When a nearest-neighbor Al_B–B_N pair in h-BN in P6_3/mmc (at the measured lattice, charge +3, spin 1/2, about Cs symmetry, nucleus: B with 3 N at 1.56 to 1.57 Å and 1 Al at 2.13 Å, part of the defect and with the most spin) is calculated with HSE (remark: in a test radical the isotropic part was over 25% off the all-electron value), the principal ¹¹B hyperfine value (smallest in size) is 109 MHz, the principal ¹¹B hyperfine value (middle in size) is 109 MHz, the principal ¹¹B hyperfine value (largest in size) is 211 MHz and the core-polarization part of the isotropic ¹¹B hyperfine coupling is -46.5 MHz.